First-principles data

compound; space group; case; functional; N(E) within ~0.4 eV of EF [states/eV per atom]
Sc2Cu2Bi; P4/mbm; neutral Cu vacancy, 30-atom cell; GAM; 0.696